binary-encounter-Bethe (BEB) theory on Hartree-Fock orbitals with an ωB97M-V threshold predicts that gaseous Cu(nacnac)(SMe2) (name: (dimethyl sulfide)(N,N'-dimethyl-2,4-pentanediiminato)copper) (remark: not checked against measurements) has a maximum total electron ionization cross section σ<sub>max</sub> of 32.5 Å² and an electron energy E<sub>max</sub> at peak ionization cross section of 82 eV.

HSE06 ΔSCF on r²SCAN+rVV10 geometries predicts that an F atom (bonded to Si of the surface; F-surface Si 1.57 Å) of reacted MoF6 (split into F3Mo (on N) and 3 × F (on Si)) on clean β-Si<sub>3</sub>N<sub>4</sub>(0001) surface (at a coverage of 0.67/nm²) (remark: not checked against measurements; the surface is metastable, as it has a lower form; other products may be lower) has a ΔBE(F 1s) vs. F bonded to Mo in MoF<sub>6</sub>(g) of -1.63 eV.

PBEsol on r²SCAN geometries predicts that an extra Mg atom in hydrogenated amorphous carbon (a-C:H) with 36% H (charge +1, Fermi level at mid-gap, mean over cells' lowest sites) (remark: not checked against measurements; the glass is a bond-switching model; charge or spin leaves the guest in some cells) has a solution energy relative to bulk Mg of 1.65 eV and a dissolution energy with respect to a free Mg atom of -0.07 eV.

ωB97M-V//ωB97X-D3(BJ) predicts that an intermediate in the gas-phase ligand metathesis WH(O)₂Cl + BH₃ → WH₂(O)₂ + BH₂Cl (singlet, whose only reacting bonds are the old W-Cl and the new W-H, off the path) (remark: not checked against measurements) has a H − H(separated reactants) at 298 K of -145.0 kJ mol⁻¹.

r²SCAN on HSE06 geometries predicts that Ge on Si's site next to interstitial Na in α-quartz SiO2 (space group P3221) (charge 0, spin 1/2, about C1 symmetry, nucleus: O with 1 Si at 1.59 Å and 1 Ge at 1.82 Å, 1.82 Å from the atom with the most spin) (remark: this charge is never the stable one; in a test radical the isotropic part was over 25% off the all-electron value) has a ¹⁷O hyperfine coupling (A<sub>xx</sub> + A<sub>yy</sub> + A<sub>zz</sub>)/3 of -133 MHz and an anisotropic ¹⁷O hyperfine coupling constant b (A∥ = a + 2b) of -28.3 MHz.

r²SCAN+rVV10//rev-vdW-DF2 gives adsorbed SiCl<sub>4</sub> on the Si-terminated tetragonal-phase WSi<sub>2</sub>(112) slab with a preadsorbed N(CH<sub>3</sub>)<sub>2</sub> coverage of 4.0 nm⁻² (slab area 1.24 × 10⁻¹⁴ cm² per cell) (remark: the same calculation in rev-vdW-DF2 missed its lab check on clean surfaces) a surface binding energy of the adsorbate, E<sub>b</sub> (negative if bound) of -0.41 eV and a ΔΔE_ads vs. clean surface (positive = weaker binding) of 0.02 eV.

r²SCAN-D4/SMD//B3LYP-D4 with no outer waters predicts that the aqueous conversion of [Ti(C7H5O3)(OH)(H2O)3]²⁺ (distorted octahedral, singlet, ligand bound by 1 carboxyl O and 1 phenolic O, protonated at carboxyl O) to [TiO(C7H6O3)(H2O)4]²⁺ (octahedral, singlet, ligand bound by 1 carboxyl O, protonated at carboxyl O and phenolic O) (balanced by liquid water; ligand, in any protonation state: salicylate) (remark: not checked against measurements) has a ΔG⦵ at 25 °C of 33.4 kJ mol⁻¹.

harmonic transition-state theory on rev-vdW-DF2 gives the reaction Mo(NH3)I2* → Mo(NH2)I2* + H* on Mo/N-terminated β-Mo2N(001) (remark: this method missed its lab check on barriers; the program warned about an electronic state; the barrier may be too low, as DFT didn't follow the whole path) a log10 of the reverse reaction rate per site in s⁻¹ at unit coverages and 300 °C of -1.7.

r²SCAN+rVV10 predicts that a C atom (bonded to O and 2 C; one of 2 alike) of intact adsorbed 2,2,6,6-tetramethyl-3,5-heptanedione (enol) on hydroxylated (-111) surface of monoclinic HfO<sub>2</sub> with 2.3 terminal and 2.3 bridging OH groups per nm² (at a coverage of 0.57/nm²) (remark: at best metastable, as a reacted form is lower) has a length of the C–O bond of 1.33 Å, a C-C bond length (min) of 1.37 Å, a maximum C–C bond length of 1.51 Å and a vertical offset Δz from the highest non-H atom of the pre-adsorption surface of 1.9 Å.

r2SCAN gives cleavage along the (0001) plane of gallium oxide (space group R-3c, #167) (corundum-type, cut across the 0.60 Å interlayer gap, Ga/Ga terminations) an unrelaxed E<sub>sep</sub> (opening δ = 1.05 Å) of 3.213 J/m2, an unrelaxed E<sub>sep</sub> (opening δ = 1.4 Å) of 4.011 J/m2, an unrelaxed E<sub>sep</sub> (opening δ = 1.9 Å) of 4.684 J/m2, an unrelaxed E<sub>sep</sub> (opening δ = 2.6 Å) of 5.100 J/m2, an unrelaxed E<sub>sep</sub> (opening δ = 3.6 Å) of 5.283 J/m2 and an ideal work of separation (rigid, fully separated) of 5.334 J/m2.

r²SCAN molecular dynamics gives one impact of a neutral 25 eV Cl atom on pristine Cu(111) (incidence: normal, impact parameters: 0.71 Å and 1.90 Å (two first-layer Cu atoms), slab temperature: 0 K, depth origin: topmost host atom, positive downward) (remark: one trajectory, not a mean) a PE gain (t = 511.8 fs) of 5.69 eV.

optB88-vdW//rev-vdW-DF2 predicts that the reaction Ru(dmbd)(CO)3* → Ru(CH3C(CH2)C(CH2)CH2)(CO)3* + H* on Al-terminated RuAl(100) precovered with 22.3 Ru per nm² (1.61 nm² cell, dmbd: 2,3-dimethylbutadiene) (remark: the same calculation in rev-vdW-DF2 missed its lab check on clean surfaces' barriers; an adsorbed state may be short-lived; it may split as it lands; the search may have missed a lower arrangement of the layer) has an activation energy from the adsorbed reactant of 0.35 eV.

r2SCAN gives S on N's site next to Si on B's site in BN (space group F-43m) (charge 0) a Bader charge on a single N atom at 1.8 Å from the defect centre of -2.20 e, a N Bader charge averaged over 2 atoms located 2.0 Å from the center of the defect of -2.27 e, a B Bader charge averaged over 2 atoms located 2.3 Å from the center of the defect of 2.12 e, a Bader charge on a single B atom at 2.4 Å from the defect centre of 2.12 e, a B Bader charge averaged over 2 atoms located 2.6 Å from the center of the defect of 2.21 e and a N Bader charge averaged over 2 atoms located 2.9 Å from the center of the defect of -2.18 e.

PBE0-D3(BJ)//ωB97X-D3(BJ) predicts that the gas-phase dissociation YH(OiPr)2 → Y(OiPr)2 + H (remark: not checked against measurements) has a BDE at 0 K of 2.74 eV.

r2SCAN predicts that an In atom (bonded to 6 O; 2.35 Å from the defect) at an O vacancy (charge +2; the missing O was bonded to 3 In and 1 Ga; nearest metals Ga at 2.0 Å, In at 2.3 Å, In at 2.4 Å, In at 2.9 Å and In at 3.5 Å) in amorphous mixed oxide of indium, gallium and zinc in the atomic proportions 10:1:1 (remark: such values missed their lab check, which had only other elements; a learned potential made the glass; includes a lasting rearrangement of the glass; the sign means little, as η is near 1) has a ¹¹⁵In quadrupole coupling C_Q (eQV_zz/h) of -249 MHz and a quadrupolar asymmetry parameter η<sub>Q</sub> of 0.93.

optB86b-vdW on r²SCAN geometries predicts that Zn on Al's site in RhAl (space group Pm-3m) (rich limits set by the pure elements or spontaneous vacancies, ignoring other compounds) (remark: not checked against measurements) has a solution energy of Zn under Rh-rich conditions, relative to bulk Zn of -1.22 eV and a solution energy of Zn under Al-rich conditions, relative to bulk Zn of 0.51 eV.

HISS + transition-state theory with r²SCAN prefactors gives Cl_i in a-In-Ga-Zn-O (In:Ga:Zn = 2:1:2) (averaged across sites) (remark: a learned potential made the glass; not checked against measurements; a lower hop is often missed; one hop doesn't show how mobile it is) a log10(rate/s⁻¹) of the lowest-barrier Cl hop to a new site, q = -1, T = 100 °C of -6.5, a log10(rate/s⁻¹) of the lowest-barrier Cl hop to a new site, q = -1, T = 250 °C of -0.9 and a log10(rate/s⁻¹) of the lowest-barrier Cl hop to a new site, q = -1, T = 400 °C of 2.3.

HSE06 on r²SCAN geometries gives a Ga atom (bonded to 4 O at 1.81 to 1.88 Å) (the 2nd highest in coupling of 3 such) in a-InGaZnO<sub>4</sub> obtained at a quenching rate of 3 K ps⁻¹ (quenched structure 6, no defects) (remark: such values missed their lab check; a learned potential made the glass) a quadrupole interaction constant C_Q of the ⁷¹Ga nucleus of -12.2 MHz.

HSE06 gives Be on Al's site next to C on N's site in wurtzite AlN (space group P63mc) (charge +1, spin 1/2, about Cs symmetry, nucleus: Al with 4 N at 1.87 to 2.02 Å, 3.0 Å from the atom with the most spin, mean of 2 alike) (remark: this charge is never the stable one; the isotropic part lacks core polarization) a ²⁷Al principal hyperfine constant A<sub>ii</sub> (smallest in magnitude) of 27.2 MHz, an intermediate-magnitude principal component of A(²⁷Al) of 27.9 MHz and an aluminum-27 A-tensor principal value with the largest magnitude of 38.9 MHz.

r²SCAN on r²SCAN+rVV10 geometries predicts that a surface Si atom (bonded to 3 Si, and to N of the adsorbate; 0.3 Å below the adsorbate-free surface's top heavy atom; one of 2 alike) beside intact adsorbed Ta(NtBu)(NEt2)3 on bare Si(100), with buckled dimers (p(2×2)) (coverage 0.42 per nm²) (remark: at best metastable, as a reacted form is lower) has a net Bader charge of the silicon atom in the ground state of 0.41 e, a Bader charge on core-ionised Si, counting the hole's positive charge of -0.51 e and a difference between the highest and lowest initial-state Si 2p3/2 shifts of like atoms of 0.06 eV.

r2SCAN predicts that an O atom (bonded to 4 Ga; to 3 Ga without the defect; 3.72 Å from the defect) at an O vacancy (charge +2; the missing O was bonded to 3 Ga; nearest metals Ga at 2.3 Å, Ga at 2.3 Å, Ga at 2.9 Å, Ga at 3.0 Å and Zn at 3.3 Å) in amorphous Ga-Zn oxide (Ga:Zn = 5:1) (remark: not checked against measurements; a learned potential made the glass; includes a lasting rearrangement of the glass; without the cell's charged background, about 0.2 eV higher per unit of positive charge; with the core hole its sign may differ) has an O 1s BE shift (initial state only) vs. mean O BE of the defect-free film of 0.67 eV and an initial-state oxygen 1s core-electron binding energy minus that of the same atom without the defect of 0.14 eV.

rev-vdW-DF2 gives MoO<sub>2</sub>Cl<sub>2</sub>* → MoOCl<sub>2</sub>* + O* on Mo(110) precovered with 3.6 CH<sub>3</sub>/nm² (slab area 1.12 × 10⁻¹⁴ cm² per cell) a zero-point energy correction to the forward activation energy of -0.01 eV.

PBEsol ΔSCF on r²SCAN+rVV10 geometries gives an O atom (bonded to W, and to Ru of the surface) of intact adsorbed WOCl4 on Ru(0001) surface with a 1/4 ML p(2×2) oxygen adlayer in hcp hollow sites (at a coverage of 0.99/nm²) (remark: not checked against measurements; at best metastable, as a reacted form is lower) a BE(O 1s) + Φ(adsorbate-free surface) − BE(O 1s, O bonded to W in WOCl<sub>4</sub> gas) of -2.93 eV.

HSE06 predicts that the Ti<sub>Mg</sub>–Al<sub>Mg</sub> pair in periclase (magnesium oxide) (charge +1, spin 1, about C2v symmetry, nucleus: O with 1 Al at 1.96 Å and 5 Mg at 2.10 to 2.25 Å, 4.59 Å from the atom with the most spin, mean of 2 alike) has a principal component of A(¹⁷O) with the smallest absolute value of -0.26 MHz, an intermediate-magnitude principal value of the ¹⁷O hyperfine tensor of -0.28 MHz, an oxygen-17 hyperfine interaction tensor eigenvalue farthest from zero of -0.68 MHz and a core contribution to the ¹⁷O Fermi contact term of 0.01 MHz.

LAK on r²SCAN geometries gives an O atom (bonded to 4 Ga; 3.13 Å from the defect) at an O vacancy holding two H (charge +2; as one H on metal and a hydroxyl; the missing O was bonded to 3 Ga; nearest metals Ga at 1.9 Å, Ga at 1.9 Å, Ga at 3.1 Å, Ga at 3.8 Å and Ga at 3.9 Å) in amorphous indium gallium oxide with an atomic In:Ga ratio of 1:5 (remark: such values missed their lab check; a learned potential made the glass) a ¹⁷O quadrupole coupling C_Q (eQV_zz/h) of -2.14 MHz.

rev-vdW-DF2 predicts that an ordered monolayer of the phosphonic acid C11H26NO3P (R-PO(OH)2 → RPO3H* + ½ H2, R = 11-aminoundecyl) on bare Pt(111) (remark: this kind of calculation missed its lab check; at one density or more, includes a rearrangement of the surface) has a grafting density σ with minimum energy per molecule (σ = 3.75, 4.28 or 5) of 3.75 molecules/nm².

r2SCAN gives an O atom (bonded to 1 In and 2 Ga; 3.14 Å from the defect) at an O vacancy holding one H (charge -1; as H on metal; the missing O was bonded to 2 Ga and 1 Zn; nearest metals Ga at 1.5 Å, Ga at 1.6 Å, Zn at 2.0 Å, Ga at 3.5 Å and Zn at 3.5 Å) in amorphous mixed oxide of indium, gallium and zinc in the atomic proportions 1:3:2 (remark: such values missed their lab check; a learned potential made the glass; metals trap two of the electrons, and in HSE06 such forms are almost never as stable as charge +1) a ¹⁷O quadrupole coupling C_Q (eQV_zz/h) of 4.92 MHz and a quadrupolar asymmetry parameter η<sub>Q</sub> of 0.37.

ωB97M-V//ωB97X-D3(BJ) gives the gas-phase dissociation GaCl(NMe2)2⁺ → GaCl(NMe2) + NMe2⁺ (rearranged) (remark: not checked against measurements) an energy change on dissociation at 0 K of 1.04 eV.

PBEsol gives Co substituting for Al at the NiAl(110)/Ta-terminated WC-type TaN(0001) coincidence interface (one solute per 1.51 nm² of interface, lattice-matched at 13:20 surface cells with a 16.1° twist, mismatch strain of 1.5% and -0.6% taken up by TaN) (remark: the same calculation in r2SCAN missed its lab check; an idealized interface, with no sites tried inside the TaN; the conductor would break within itself first) a change in ideal work of separation per segregant atom, Rice-Wang thermodynamic model, segregant on the NiAl fracture surface (negative if embrittling) of 0.98 eV.

HSE06 ΔSCF on r²SCAN geometries gives the v<sub>O</sub>–Mg<sub>Cu</sub> pair in cuprous oxide (space group Pn-3m, #224) (charge -1, atom: O with 1 Mg at 1.90 Å and 3 Cu at 1.90 to 2.23 Å, part of the defect) (remark: such values missed their lab check) an O 1s binding energy shift with respect to the pristine bulk of -3.26 eV.

r²SCAN with half a core hole gives an O atom (neighbours Zn at 1.97 Å (which has 4 O), In at 2.07 Å (5 O), Zn at 2.08 Å (5 O)) in amorphous indium zinc oxide with an atomic In:Zn ratio of 1:5 (sample 6, generated by quenching, no defect introduced, smeared by 1 eV, energy axis anchored to the peak position measured for ZnO) (remark: such values missed their lab check; a learned potential made the glass) an O K-edge XAS peak position (5th of 5 peaks) of 546.0 eV.

ωB97X-D3(BJ) predicts that gaseous NbO(OH)(OiPr)2⁻ (doublet, anion of: hydroxodiisopropoxooxoniobium) has a Hirshfeld spin population on the hydroxo ligand of 0.05 and a Hirshfeld spin population on each isopropoxo ligand of 0.07.